DFT results

compound; space group; theory; rigidity modulus [GPa]; Young's modulus of elasticity [GPa]; ν; density ρ [g/cc]; K [GPa]; universal elastic anisotropy index
Er3Ru4Si12; Cmce; r2SCAN; 104; 256; 0.23; 6.89; 159; 0.05
BaAu2SnBi; I-4m2; r²SCAN+rVV10; 16.0; 44.3; 0.39; 10.4; 66.6; 0.84